First-principles data

r²SCAN+rVV10 predicts that the reaction C(CH3)3* → H* + CH2C(CH3)2(g) (β-hydride elimination; the group's β H atom goes to the Si atom that bore the alkyl) at the two atoms of one dimer (Si-C(CH3)3 and Si-H) on otherwise hydrogen-terminated Si(001) 2x1 surface (2.36 nm² surface cell) has a ZPE correction to the reaction energy, with separated products as the final state of -0.17 eV.